Computed values

When the orthorhombic Cs2Se3(010)/zinc-blende BeTe(100) interface is calculated with r²SCAN+rVV10, the work of separation is 0.64 J m⁻², the d_min (film–substrate) is 2.11 angstrom and the interface dipole is -2.46 eV.